Simulation summary

Calculations on Mg4Rh8Al3Si [Pm-3m] with MS-B86bl (remark: doubtful) yield a DOS near E$_F$ (about ±0.4 eV) of 0.253 states/eV per atom.
With DFT-PBEsol, we obtain for a (001)-oriented surface of Sb1 Se8 V4 [No. 216] (film 10.2 angstroms in thickness) a surface energy of 0.28 J/m^2.
Calculations on a neutral vacancy on the zirconium sublattice (VZr) (site 2 of 2) in C2 In1 Se1 Zr4 [No. 187] (relative to the pure elements, supercell of 32 atoms) with DFT-HSE06 (remark: doubtful: it includes the strain energy of another functional's geometry) yield a formation enthalpy of 5.78 eV.
Calculations on a neutral Rh vacancy (site 2 of 5) in Rh14CuAl [P4/mmm] (32-atom cell, from the pure elements) with DFT-HSE06 (remark: doubtful: it includes the strain energy of another functional's geometry) yield a formation enthalpy of 2.45 eV.
With TM, we obtain for Ni12 Sb3 Zn1 [No. 123] (remark: doubtful: it includes the strain energy of another functional's geometry) an E$_f$ of -0.23 eV atom⁻¹.
Calculations on Al7 Ga1 N4 P4 [No. 1] with DFT-HSE06 yield a theoretical bandgap energy of 0.96 eV.
Calculations on a neutral vacancy on the selenium sublattice (VSe) (site 1 of 3) in Sc6 Se5 Zn1 [No. 12] (periodic cell with 36 atoms) with DFT-r2SCAN yield a DOS near E$_F$ (about ±0.4 eV) of 0.422 states/eV per atom.
With DFT (LDA), we obtain for the (100) surface of beta-WB [Cmcm] (7.9 Å film) (remark: doubtful: it includes the strain energy of another functional's geometry) a surface energy of 4.36 J/m^2.